First-principles data

Q: What does HSE06 give for Cu2Ta2Si2AsP [P4mm]?
A: The bulk modulus is 160 GPa.

Q: What does HISS give for Cu2GeS2Se [Imm2] (+1% biaxial strain in the (001) plane, other dimensions held) (remark: doubtful)?
A: The calculated band gap is 1.18 eV.